Computed values

| formula | system | theory | remark | residual resistivity [μΩ cm] |
|---|---|---|---|---|
| amorphous Ti45B30N25 | melt-quenched, atoms at rest | r2SCAN + Kubo-Greenwood on PBEsol geometries | this method missed its lab check on glasses; some light atoms bonded to each other; a learned potential made the glass | 235 |
| amorphous Ta54Al36N10 | melt-quenched, atoms at rest | r2SCAN + Kubo-Greenwood on PBEsol geometries | this method missed its lab check on glasses; a learned potential made the glass | 203 |